DFT results

formula  space group  method  result  experimental value
GaP  P$\bar{6}$m2, No. 187  r2SCAN+rVV10  bulk modulus 44 GPa  GaP (zincblende, F-43m): bulk modulus = 88.7 GPa
SnSiO4  I-4  HSE06@PBE  calculated E$_{g}$^dir 5.357 eV  -